DFT results

TaRu<sub>2</sub>Al<sub>6</sub> [Fmmm]
functional: rVV10
electronic DOS in a window of about ±0.2 eV centered on the Fermi energy: 0.842 states/eV per atom

Ag5F4Br [I4/m]
functional: DFT (LDA)
electronic DOS in a window of about ±0.2 eV centered on the Fermi energy: 0.227 states/eV per atom

AlB2-type PuB2 [P6/mmm]
functional: DFT-HSE06
remark: not the ground state
electronic DOS in a window of about ±0.2 eV centered on the Fermi energy: 0.457 states/eV per atom
electron spin polarization in an energy window around E<sub>F</sub>: 24.82 %
maximum spin magnetic moment on a single atom: 4.326 μ_B

RuO2 [P42/mnm], -3% biaxial strain in the (001) plane, other dimensions held
functional: optB88-vdW
electronic DOS in a window of about ±0.2 eV centered on the Fermi energy: 0.539 states/eV per atom
strain energy per atom: 35.43 meV/atom
mean in-plane stress (negative in compression): -18.90 GPa

Ba<sub>3</sub>GaO [Pm-3m]
functional: WC
electronic DOS in a window of about ±0.2 eV centered on the Fermi energy: 0.923 states/eV per atom
Hill shear modulus: 18.44 GPa
Hill Young's modulus E<sub>H</sub>: 47.81 GPa
elastic stiffness constant C<sub>11</sub>: 66.20 GPa
elastic stiffness constant C<sub>12</sub>: 25.60 GPa
elastic stiffness constant C<sub>44</sub>: 17.29 GPa

V<sub>6</sub>C<sub>3</sub>N [R3]
functional: SCAN
electronic DOS in a window of about ±0.2 eV centered on the Fermi energy: 0.629 states/eV per atom

Pt5Zn3 [R-3m], on the lattice of Pt5Au3
functional: DFT-PBEsol
remark: doubtful
electronic DOS in a window of about ±0.2 eV centered on the Fermi energy: 0.452 states/eV per atom

TiMo<sub>7</sub> [Cmmm], (100)-plane biaxial strain: -3%
functional: TPSS
electronic DOS in a window of about ±0.2 eV centered on the Fermi energy: 0.693 states/eV per atom

Ga<sub>4</sub>NPAs<sub>2</sub> [P3m1]
functional: DFT-PBEsol
electronic DOS in a window of about ±0.2 eV centered on the Fermi energy: 0.078 states/eV per atom

AgSnGe<sub>2</sub>Te<sub>4</sub> [P2/m]
functional: DFT (LDA)
electronic DOS in a window of about ±0.2 eV centered on the Fermi energy: 0.453 states/eV per atom

MoRh<sub>6</sub>Sn [P4/mmm], (001)-plane biaxial strain: -1%
functional: MGGAC
electronic DOS in a window of about ±0.2 eV centered on the Fermi energy: 0.571 states/eV per atom

Ta<sub>8</sub>Re [I4/mmm]
functional: SCAN
electronic DOS in a window of about ±0.2 eV centered on the Fermi energy: 1.055 states/eV per atom